Calculated properties

| compound | case | method | remark | result |
|---|---|---|---|---|
| zinc blende ZnO doped with 8.33% Co on the cation sites | 0 GPa, Zn44Co4O48 quasirandom supercell, single configuration | r2SCAN+rVV10 | an electronic state is unsure | average effective coordination number of Zn 4.0; average bond length lav of Zn 1.965 Å; average effective coordination number of Co 4.0; average bond length lav of Co 1.967 Å; average effective coordination number of O 4.0; average bond length lav of O 1.965 Å |
| Hf0.5Zr0.5O2 + 3.12 at.% Zn (cation basis), orthorhombic Pbca, antipolar, with 1.56% of O sites empty to balance the dopant charge | Zr16Hf15ZnO63 SQS supercell, one configuration, matched to the polar phase's (001) plane at 0% biaxial strain, own lowest-energy orientation | r2SCAN+rVV10 | - | average effective coordination number of Zn 5.9; average bond length lav of Zn 2.146 Å; average effective coordination number of Hf 6.7; average bond length lav of Hf 2.130 Å; average effective coordination number of Zr 6.8; average bond length lav of Zr 2.151 Å |
| ZnO, layered hexagonal, buckling suppressed by constraint, cation-site dopants Na (4.17%) and B (4.17%) | 0 GPa, Zn44Na2B2O48 quasirandom supercell, single configuration | r2SCAN+rVV10 | - | average effective coordination number of Zn 4.1; average bond length lav of Zn 2.003 Å; average effective coordination number of Na 4.5; average bond length lav of Na 2.178 Å; average effective coordination number of B 3.0; average bond length lav of B 1.421 Å |
| zinc blende Zn0.67Mg0.33O doped with In on 8.33% of cation sites, charge-compensated by cation vacancies on 4.17% of cation sites | 0 GPa, Zn26Mg16In4O48 quasirandom supercell, single configuration | r2SCAN+rVV10 | - | average effective coordination number of Zn 4.0; average bond length lav of Zn 1.970 Å; average effective coordination number of Mg 4.0; average bond length lav of Mg 1.961 Å; average effective coordination number of In 4.0; average bond length lav of In 2.056 Å |
| wurtzite-structure Zn0.67Mg0.33O with 4.17% of its cation sites occupied by Be | 0 GPa, Zn30Mg16Be2O48 quasirandom supercell, single configuration | r2SCAN+rVV10 | - | average effective coordination number of Zn 4.0; average bond length lav of Zn 1.970 Å; average effective coordination number of Mg 4.0; average bond length lav of Mg 1.959 Å; average effective coordination number of Be 4.0; average bond length lav of Be 1.705 Å |
| cadmium-doped ZnO, hexagonal BN-like polymorph with planarity enforced, 25% cation-site doping | epitaxial constraint: wurtzite-phase (0001), biaxial strain -3%, single quasirandom configuration, Zn36Cd12O48 | r2SCAN+rVV10 | - | average effective coordination number of Zn 3.4; average bond length lav of Zn 1.896 Å; average effective coordination number of Cd 4.2; average bond length lav of Cd 2.180 Å; average effective coordination number of O 3.2; average bond length lav of O 1.936 Å |
| NaCl-type ZnS with Mg substituting 33.3% of the cations | 0 GPa, Zn32Mg16S48 quasirandom supercell, single configuration | r2SCAN+rVV10 | - | average effective coordination number of Zn 6.0; average bond length lav of Zn 2.532 Å; average effective coordination number of Mg 6.0; average bond length lav of Mg 2.573 Å; average effective coordination number of S 6.0; average bond length lav of S 2.545 Å |